DFT results

formula  case  theory  remark  N 1s binding energy shift relative to defect-free bulk in the initial-state approximation (single atom 1.2 Å from the defect centre) [eV]  N 1s binding energy shift relative to defect-free bulk in the initial-state approximation (single atom 2.0 Å from the defect centre) [eV]  N 1s binding energy shift relative to defect-free bulk in the initial-state approximation (single atom 2.3 Å from the defect centre) [eV]  initial-state ΔE_B(Si 2p), defective minus perfect crystal, for a single atom 2.5 Å from the defect centre (lower signed value of 2 site types there) [eV]  initial-state Si 2p core-level binding energy shift relative to the pristine crystal, averaged over 2 atoms at 2.5 Å from the defect center (higher value of 2 inequivalent site types at that distance) [eV]  N 1s binding energy shift relative to defect-free bulk in the initial-state approximation (single atom 2.5 Å from the defect centre) [eV]
β-Si₃N₄  magnesium replacing silicon complexed with hydrogen in an interstitial position (Mg_{Si}–Hᵢ), charge -1  DFT (r2SCAN)  such values missed their lab check  -0.12  -2.09  -2.09  -0.92  -0.26  -0.01